Calculated properties

When Hf2Zr2TaNbN6 (Amm2, #38) is calculated with vdW-DF (remark: doubtful: it includes the strain energy of another functional's geometry), the enthalpy of mixing ΔH_mix from the I4mm end members HfZrNbN3 and HfZrTaN3 is -1.402 meV atom⁻¹. We ran MACE-MPA-0 (machine-learned potential) on W6C5 (C2/m, #12) (remark: without LO-TO splitting) and found that its top zone-centre optical mode is 641 cm⁻¹. When a (001)-oriented CoNiAl2 surface (P21, #4) (9.1 Å thin film) is calculated with r²SCAN, the E_vac − EF is 4.5 eV. When W5Mo (Cmmm, #65) is calculated with EAM (force field), the volume per atom is 16 Å3/atom. We ran r²SCAN on a substitutional I impurity at the Te site (I_Te) (next to 3 Cd and 1 Mn) in Cd3MnTe4 (Pmm2, #25) (1 of 16 replaced) (remark: doubtful) and found that its net spin magnetization integrated over the cell is 0.145 Bohr magnetons and its maximum site-projected spin moment is 4.360 Bohr magnetons. When a (0001)-oriented TiC surface (P63/mmc, #194) (17.2 Å thin film) is calculated with rVV10, the E_vac − EF is 4.4 eV. When TiC (Fm-3m) is measured, the work function is 3.35 eV (thermionic emission). We ran r²SCAN on a neutral N vacancy in willemite-II Si3N4 (I-43d) (28-atom cell, Si-rich) and found that its formation energy is 3.8 eV. When Al3InP2As2 (Pm, #6) is calculated with GGA-PBEsol, the calculated band gap is 1.4 eV. When CsScBrCl2 (P4/mmm, #123) is calculated with PET-MAD-S 1.6 (machine-learned potential) (remark: doubtful: the cell and its end members may not have kept one structure), the enthalpy of mixing ΔH_mix from the Pm-3m end members CsScBr3 and CsScCl3 is 8.587 meV atom⁻¹. When cubic spinel ZnGa2O4 is calculated with GGA-PBEsol, the crystal density is 6.129 g cm⁻³, the mean distance to the closest neighbouring atom is 1.980 angstrom, the unit-cell edge length a is 8.352 angstrom and the mean nearest-neighbour (NN) distance of zinc for a coordination number of 4 is 1.973 angstrom. When ZnGa2O4 (Fd-3m) is measured, the density is 6.17 g/cm³ (spinel, single crystal) and a = 8.323 Å (spinel). When a (001)-oriented Sr2CuO3 surface (Immm, #71) (6.3 Å thin film) is calculated with PBEsol+D3(BJ), the E_vac − EF is 2.2 eV. We ran PBE+D3(BJ) on a (0001)-oriented α-Ga2O3 surface (R-3c, #167) (9.1 Å thin film) (remark: doubtful: it includes the strain energy of another functional's geometry) and found that its γ_surf is 1.2 J m⁻².